Computed values

Task: estimate the optB88-vdW//r²SCAN+rVV10 result for the reaction O-H* + TiI4 → O-TiI3* + HI on amorphous SiO2 with 4.1 OH/nm² (1.45 nm² cell) (remark: r2SCAN+rVV10 missed its lab check on barriers; a lower path may exist; one patch of a glass that a learned potential made; the slab has a lower form).
Answer: activation barrier (from the adsorbed state) 0.31 eV and transition-state energy (relative to the separated reactants) -0.51 eV

Q: What does LAK on r²SCAN geometries give for an O atom (bonded to 1 In, 1 Ga and 1 Zn; 3.60 Å from the defect) at an O vacancy (charge +2; the missing O was bonded to 1 In and 2 Zn; nearest metals Zn at 2.2 Å, In at 2.4 Å, Zn at 3.0 Å, Ga at 3.1 Å and Ga at 3.2 Å) in underdense amorphous InGaZnO4 of density 5.24 g/cm³ (remark: such values missed their lab check; a learned potential made the glass)?
A: The quadrupole coupling C_Q of ¹⁷O is 3.94 MHz.

Q: What does RPBE//rev-vdW-DF2 give for the reaction Ti(N(CH3)2)2(NH2)Cl* → Ti(N(CH3)2)2(NH)Cl* + H* on N/Ti-terminated TiN(100) (remark: this method puts whole depositions too far uphill)?
A: The reaction energy (each species adsorbed separately) is 0.42 eV.

Task: estimate the r²SCAN+rVV10 with HSE06 band edges result for a carbon interstitial defect in gallium antimonide GaSb (remark: an unsure finite-size correction; a lower state may be missing; spin-orbit coupling matters here, and is left out; not converged with the cell's size).
Answer: transition level above valence band (+1/0) 0.15 eV, transition level below conduction band (+1/0) 0.73 eV, transition level above valence band (0/-1) 0.65 eV and transition level below conduction band (0/-1) 0.23 eV

Q: What does ωB97M-V/SMD//B3LYP-D4 give for the aqueous cleavage of the Si-H bond of Si(SiH3)F2-H (a cluster model of silicon) by F⁻ (3 further explicit waters, etchant at 1 mol/L, associative path) (remark: this method missed its lab check)?
A: The electronic energy of the reactant complex relative to the separated reactants is -28.7 kJ/mol, the electronic energy of the first transition state relative to the separated reactants (Si-F forms and Si-O forms) is 6.7 kJ/mol, the electronic energy of the intermediate relative to the separated reactants (adduct) is -59.8 kJ/mol, the electronic energy of the second transition state relative to the separated reactants (Si-H breaks and 3 H transfers) is 5.8 kJ/mol and the electronic energy of the product complex relative to the separated reactants is -153.7 kJ/mol.

Task: estimate the r²SCAN+rVV10 result for a single Ru adatom on Cu(100) with a quarter monolayer of N (remark: not checked against measurements; the added element's arrangement is assumed).
Answer: hopping diffusion barrier in the easiest direction 0.895 eV

Q: What does scalar-relativistic MP2 give for an isolated pair of neutral O and V atoms (lowest electronic state found, spin-unrestricted) (remark: unlike r2SCAN's)?
A: The net number of unpaired spins (0.6 Å apart) is 1.

Task: estimate the scalar-relativistic ωB97M-V result for the isolated neutral Ne–Fe diatomic system (lowest electronic state found, head-on collision, by centre-of-mass energy) (remark: not checked against measurements).
Answer: distance of closest approach (at 1000 eV) 0.4042 Å and distance of closest approach (at 3000 eV) 0.2576 Å

Task: estimate the PBE0-D3(BJ)//ωB97X-D3(BJ) result for the gas-phase dissociative ionization e⁻ + Htriaz → CH3CHNNNHCH(CH3)2 + CH3⁺ + 2 e⁻ (parent molecule: 1,3-diisopropyltriazene).
Answer: thermochemical threshold energy at 0 K 12.82 eV

Task: estimate the PBEsol result for the L1_2-Al3Sc Σ5(310)[001] STGB with interstitial B (0.95 solute atoms per nm²) (remark: not checked against measurements).
Answer: segregation energy from the same sort of site in bulk Al3Sc (negative if bound) (most stable site) -1.01 eV

Task: estimate the r²SCAN on r²SCAN+rVV10 geometries result for one Kr atom in hydrogen-containing amorphous carbon (36 at.% H, cell formula C96H54) (at one cell's lowest site, centred 2.79 Å from the nearest atom of the undisturbed glass, closest contact Kr to H 2.81 Å) (remark: not checked against measurements; the glass is a bond-switching model).
Answer: solution energy (from the free gas, negative if bound) -0.04 eV

Task: estimate the transition-state theory on r²SCAN+rVV10 result for trimethoxy(propyl)silane adsorbed on bare C54-TiSi2(001) (1.57 nm² cell) (remark: not checked against measurements; a lower, reacted state exists; includes a rearrangement of the surface; the slab has a lower form).
Answer: Arrhenius activation energy of molecular desorption (250 °C) 2.17 eV, log10 of the prefactor of molecular desorption in s⁻¹ (250 °C) 21.1, log10 of the rate constant of molecular desorption in s⁻¹ (150 °C) -4.7, log10 of the rate constant of molecular desorption in s⁻¹ (250 °C) 0.2, log10 of the rate constant of molecular desorption in s⁻¹ (350 °C) 3.6 and log10 of the rate constant of molecular desorption in s⁻¹ (450 °C) 6.0

Task: estimate the r2SCAN result for an O atom (neighbours In at 2.15 Å (which has 5 O), In at 2.16 Å (6 O), In at 2.19 Å (4 O), In at 2.34 Å (6 O); 3.18 Å from the defect) at an O vacancy (charge +1; the missing O was bonded to 4 In; nearest metals In at 2.2 Å, In at 2.2 Å, In at 2.3 Å, In at 2.3 Å and In at 3.4 Å) in amorphous In-Ga-Zn oxide (In:Ga:Zn = 10:1:1) (remark: a learned potential made the glass; it may ionize in a larger cell; this form is never the stable one in HSE06).
Answer: net s spin on the atom (in its PAW sphere) 0.005 electrons and net p spin on the atom (in its PAW sphere) 0.037 electrons

Q: What does LAK on r²SCAN geometries give for an O atom (bonded to 1 In and 2 Ga; 3.22 Å from the defect) at an O vacancy (charge 0; the missing O was bonded to 1 In and 2 Ga; nearest metals In at 1.5 Å, Ga at 1.8 Å, Ga at 2.5 Å, Ga at 3.4 Å and Ga at 3.7 Å) in amorphous In-Ga oxide (In:Ga = 1:5) (remark: such values missed their lab check; a learned potential made the glass)?
A: The quadrupole coupling C_Q of ¹⁷O is 4.34 MHz.

Q: What does r²SCAN+rVV10 give for a freestanding ZrO2 membrane with (001) faces and 6 cation layers, derived from the monoclinic P21/c polymorph (1×2 cell, bare) (remark: this method missed its lab check)?
A: The change from the bulk in the spacing between cation layers 1 and 2 (counted from the surface, mean of both faces) is 0.8 %, the change from the bulk in the spacing between cation layers 2 and 3 (counted from the surface, mean of both faces) is 1.0 % and the change from the bulk in the spacing between cation layers 3 and 4 (counted from the surface, mean of both faces) is 1.1 %.

Task: estimate the PBEsol on rescaled r²SCAN geometries result for a freestanding (110) thin film (t = 1.05 nm) of intermetallic RhAl in No. 221 (5 atomic layers, with 8 H atoms/nm² adsorbed in an ordered layer on the top face, 300 K, current along [1-10]) (remark: not checked against measurements).
Answer: ballistic conductance per width (Fermi level shifted by -0.2 eV) 6.10 G₀/nm, ballistic conductance per width (Fermi level shifted by -0.1 eV) 5.88 G₀/nm, ballistic conductance per width (Fermi level shifted by +0.1 eV) 4.99 G₀/nm and ballistic conductance per width (Fermi level shifted by +0.2 eV) 5.28 G₀/nm

Q: What does r2SCAN give for a hydrogen interstitial defect in CuAu-I ordered In0.5Ga0.5As (In and Ga in alternate (001) planes (the real alloy is mostly random), charge +1, atom: Ga with 3 As at 2.41 to 2.43 Å, 2.0 Å from the defect)?
A: The Bader charge of Ga (ground state) is 0.66 e and the change in the Bader charge of Ga (from the perfect crystal) is -0.02 e.

Q: What does PBE0-D3(BJ)//ωB97X-D3(BJ) give for the gas-phase dissociative electron attachment e⁻ + MoCp(OH) → MoCp + OH⁻ (remark: not checked against measurements)?
A: The thermochemical threshold energy at 0 K is 3.65 eV.

Q: What does RPBE//rev-vdW-DF2 give for the elementary step CHOH* → COH* + H* on the N-terminated (10-11) surface of ε-phase TaN?
A: The activation barrier from the adsorbed reactant is 0.68 eV.

Task: estimate the B2GP-PLYP-D3(BJ)//ωB97X-D3(BJ) result for the dipolar dissociation (DD) channel e⁻ + TaCl2Br2 → Br⁻ + [TaCl2Br]⁺ + e⁻ (gas phase) (remark: not checked against measurements).
Answer: thermochemical threshold energy at 0 K 7.98 eV

Task: estimate the HSE06 result for chlorine substituting for oxygen in amorphous indium zinc oxide with In:Zn = 1:5 (at an O site originally bonded to Zn at 1.96 Å, Zn at 1.98 Å, Zn at 2.00 Å, In at 2.23 Å, Fermi level at the conduction band minimum, against ½Cl2 and ½O2) (remark: a learned potential made the glass; not checked against measurements; one site in one model).
Answer: formation energy (charge +1) 1.46 eV

Q: What does HSE06 ΔSCF on r²SCAN+rVV10 geometries give for an O atom (bonded to C and Ir; one of 6 alike) of gaseous tris(acetylacetonato)iridium (Ir(acac)3) (isolated molecule) (remark: its lab check passed, but lacked some of these elements)?
A: The core-level O 1s binding energy (from the vacuum level, calibrated to one measured line) is 536.92 eV and the core-level O 1s binding-energy shift (relative to O bonded to 2 H in gaseous H2O) is -2.98 eV.

Task: estimate the HSE06 ΔSCF on r²SCAN+rVV10 geometries result for a C atom (in C5H8O2; bonded to 3 H and C; one of 2 alike) of reacted acetylacetone (enol) (inserted into a surface Ge-Si bond) on Si0.5Ge0.5(100), with OH on each dimer's Si and H on its Ge, on alternate sides of the row (coverage 0.82 per nm²) (remark: one random arrangement of the alloy; other products may be lower).
Answer: core-level C 1s binding energy (from the vacuum level of the adsorbate-free surface, calibrated to one measured line) 288.87 eV

Q: What does DD-RSH-CAM give for a substitutional zirconium impurity at the zinc site in zinc selenide ZnSe (remark: less sure for a partly filled d or f shell)?
A: The transition level above valence band (+2/+1) is 1.59 eV, the transition level below conduction band (+2/+1) is 1.49 eV, the transition level above valence band (+1/0) is 2.54 eV and the transition level below conduction band (+1/0) is 0.54 eV.

Q: What does HSE06 give for tetragonal (P42/nmc) ZrO2 with Gd on 3.12% of the cation sites and Ta on 3.12% of the cation sites (stress-free, one quasi-random Zr30GdTaO64 cell) (remark: not checked against measurements)?
A: The mean optical permittivity is 4.73.

Q: What does r²SCAN-D4//ωB97X-D3(BJ) give for the gas-phase dissociative ionization e⁻ + InMe2(O2CH) → InMe(O2CH)⁺ + CH3 + 2 e⁻ (remark: not checked against measurements)?
A: The thermochemical threshold energy at 0 K is 9.35 eV.

Q: What does r2SCAN give for an oxygen interstitial in α-Al2O3 in No. 167 (charge +1, C1 symmetry)?
A: The bond length O-O (at the defect) is 1.363 Å and the net spin moment is 1 μB.

Q: What does optB88-vdW//rev-vdW-DF2 give for the surface reaction MoOCl4(a) → MoCl4(a) + O(a) on the Si termination of hexagonal MoSi2(10-11) (remark: this method puts whole depositions too far uphill; the surface itself rearranges)?
A: The reaction energy (each species adsorbed separately) is 0.08 eV.

Task: estimate the LAK on r²SCAN geometries result for an O atom (bonded to 2 In and 2 Zn; 2.97 Å from the defect) at interstitial H (charge +1; as a hydroxyl; nearest metals Zn at 2.3 Å, Zn at 2.3 Å, In at 2.6 Å, In at 2.9 Å and In at 3.0 Å) in amorphous In-Ga-Zn-O (In:Ga:Zn = 3:1:2) (remark: such values missed their lab check; a learned potential made the glass).
Answer: quadrupole coupling C_Q of ¹⁷O -2.03 MHz

Q: What does PBEsol on rescaled r²SCAN geometries give for an oxygen interstitial defect in rhodium silicide RhSi in No. 62 (most stable site, O taken from O2 gas) (remark: not checked against measurements)?
A: The solution energy (without zero-point energy) is 0.27 eV and the solution energy (with zero-point energy from r2SCAN) is 0.30 eV.

Q: What does ωB97M-V/SMD//B3LYP-D4 with no outer waters give for the monocation [Sn(NH3)(OH)(H2O)3]⁺ in water solution (roughly square pyramidal, singlet)?
A: The intrinsic atomic orbital charge on Sn is 1.09 e, the intrinsic atomic orbital charge on the ammonia ligand is 0.24 e, the intrinsic atomic orbital charge on the hydroxide ligand is -0.61 e, the mean intrinsic atomic orbital charge per water ligand is 0.09 e and the intrinsic atomic orbital charge on the most positive H is 0.425 e.

Q: What does ωB97X-D3(BJ) give for the gas-phase reaction Si(CH3)3(NHSi(CH3)3) + Si(OH)(OSiH3)3 → Si(CH3)3(OSi(OSiH3)3) + Si(CH3)3(NH2) (second reactant: a molecular model of a lone silanol; surface modeled: silica)?
A: The Si-O distance (new bond in the first product) is 1.66 Å, the Si-O Mayer bond order (new bond in the first product) is 1.03, the Hirshfeld charge on the Si at the reaction site in the first product is 0.46 e, the H-N distance (new bond in the second product) is 1.01 Å and the H-N Mayer bond order (new bond in the second product) is 0.95.